Simulation summary

At the HSE06 hybrid DFT level, triclinic Sr3Al3N5 (space group P-1, no. 2) shows a calculated band gap of 3.35 eV.

At the r2SCAN+rVV10 level, triclinic C12H18MoS6 (space group P-1, no. 2) shows a volume of 11.4 Å³ per atom.

At the r2SCAN meta-GGA level, monoclinic Mn9Co4Ga11 (space group Cm, no. 8) shows an electrons per atom (filled shells, Mn 3d) of 5.6, a band centre from the Fermi level (filled shells, Mn 3d) of -3.18 eV, an electrons per atom (filled shells, Co 3d) of 8.0, a band centre from the Fermi level (filled shells, Co 3d) of -1.93 eV, an electrons per atom (filled shells, Ga 4s) of 1.2 and a band centre from the Fermi level (filled shells, Ga 4s) of -7.27 eV.

According to r2SCAN meta-GGA, orthorhombic Ba2PtGe3 (space group Fmmm, no. 69) has a colour CIELAB (L*) of 68, a colour CIELAB (a*) of 1, a colour CIELAB (b*) of -3 and a colour CIELAB (C*) of 3.